* Cd3SeTe2 in P3m1, no. 156, under 1.5 GPa: DFT-LDA (remark: without LO-TO splitting) highest phonon wavenumber at q = 0 (without LO–TO splitting) 195 1/cm